Computed values

Crystal & Symmetry & Case & Functional & Remark & Result & observed \\
\hline
orthorhombic Zr2Be3Si & Pmmn, no. 59 & - & DFT (r2SCAN) & - & phonon-limited resistivity at 300 K 24.3 μΩ cm & - \\
tetragonal LiBaBiTe & P4/nmm, no. 129 & - & r2SCAN+rVV10 & - & density 6.28 g/cm³; energy above competing phases -6 meV/atom; cohesive energy 3.51 eV/atom; states at Fermi level 0.12 per eV per atom & - \\
CdInGaTe4 & I-4 & - & r2SCAN, of the electrons alone, at long wavelengths & - & birefringence 0.017; refractive index 2.956 & - \\
LiNbO3 & Pna21 & - & DFT (r2SCAN) & - & net moment 0.00 μB/atom & - \\
orthorhombic Ag2InS2I & Pnma, no. 62 & - & a symmetry test for polarity (on r2SCAN+rVV10's structure) & - & ideal switching field 0.0 MV/cm & - \\
KH & Fm-3m & - & HSE06+D3 & - & calculated least direct gap 4.53 eV; density 1.59 g/cm³; energy above competing phases -95 meV/atom & density = 1.43 g/cm³ (298 K) \\
MgAgAl & Amm2 & - & r2SCAN, from the optical spectrum & - & plasma energy of the free electrons 4.46 eV & - \\
orthorhombic magnesium selenate & Cmcm, no. 63 & - & the Bethe-Salpeter equation (on r2SCAN's bands) & - & total oscillator strength of the first bright exciton 0.12 per nm³; height of the lowest singlet exciton above the lowest triplet 489.7 meV; best-polarised oscillator strength of the first bright exciton 0.4 per nm³; binding energy of the lowest singlet exciton by the Bethe-Salpeter equation 1.429 eV; height of the first bright exciton above the lowest singlet 73 meV & - \\
Ge4Ir4Sb2S7 & Cmc21 & - & DFT-PBEsol & - & energy of formation -0.50 eV/atom & - \\
V5Al2H3 & R-3m & - & DFT (r2SCAN) & - & volume 10.2 Å³/atom & - \\
SrMg5Sn3 & P4/mmm & - & DFT (r2SCAN) & - & density 4.04 g/cm³; cohesive energy 2.56 eV/atom; states at Fermi level 0.263 per eV per atom & - \\
triclinic scandium thiophosphate & P-1, no. 2 & - & DD-r2SCANH & - & calculated band gap 3.24 eV & - \\
triclinic Ca8Si19O40F12 & P1, no. 1 & - & DFT-PBEsol & without LO-TO splitting & top optical phonon 1201 cm-1 & - \\
hexagonal LaPt5 & P6/mmm, no. 191 & - & DFT (r2SCAN) & - & resistivity at 300 K of a square wire 8 nm wide in r2SCAN 19.4 μΩ cm & - \\
orthorhombic Th3GeC & Cmcm, no. 63 & - & DFT-PBEsol & - & rise of pressure for each kelvin at fixed volume and 300 K by PBEsol 2.20 MPa/K; absolute value of the change of pressure for each kelvin at fixed volume and 300 K by PBEsol 2.20 MPa/K & - \\
tetragonal Li2TmTl5 & P4/mmm, no. 123 & compare: mixture & RPBE against the same mixture & - & energy in RPBE above the mixture of its competing phases 40 meV per atom & - \\
LiGaO2 & I-42d & - & r2SCAN, averaged at 300 K & - & mean hole mass 2.32 mₑ & - \\
monoclinic Cd2Ge3O8 & C2/m, no. 12 & - & DD-r2SCANH with spin-orbit coupling & - & calculated band gap 4.82 eV & - \\
orthorhombic Mo3Se2S4 & Cmcm, no. 63 & - & r2SCAN+rVV10 & - & net moment 0.00 μB/atom & - \\
rhombohedral RbK2TbCl6 & R3, no. 146 & - & DFT (r2SCAN) & 4f levels left out & calculated least direct gap 6.02 eV & - \\
tetragonal Cu2AlBSe4 & I-4, no. 82 & temperature: 300 & Boltzmann equation in PET-MAD, on a structure that the potential relaxed and DFT didn't & - & mean lattice thermal conductivity at 300 K by the Boltzmann equation in a learned potential 5.02 W/(m K); lattice thermal conductivity in its best direction at 300 K by the Boltzmann equation in a learned potential 5.41 W/(m K); lattice thermal conductivity in its worst direction at 300 K by the Boltzmann equation in a learned potential 4.82 W/(m K); ratio of the best direction's lattice thermal conductivity to the worst's at 300 K by the Boltzmann equation in a learned potential 1.12; mean lattice thermal conductivity with one isotope of each element at 300 K by the Boltzmann equation in a learned potential 5.12 W/(m K); mean width of the phonons, as a share of their frequency, at 300 K by the Boltzmann equation in a learned potential 1.9 % & - \\
trigonal TlTe2 & P-3m1, no. 164 & - & r2SCAN+rVV10 & - & net moment 0.00 μB/atom & - \\
orthorhombic BaY2S4 & Pnma, no. 62 & temperature: 300 & Boltzmann equation in PET-MAD, on a structure that the potential relaxed and DFT didn't & - & share of the lattice thermal conductivity that is tunnelling between modes at 300 K by the Boltzmann equation in a learned potential 7 %; share of the heat-carrying phonons' scattering that is by four-phonon collisions at 300 K by the Boltzmann equation in a learned potential 4 %; free path beyond which half of the heat is carried at 300 K by the Boltzmann equation in a learned potential 36.3 nm & - \\
rhombohedral magnesium metagermanate & R-3c, no. 167 & - & DFT (r2SCAN) & - & mean electron mass 0.40 m_e & - \\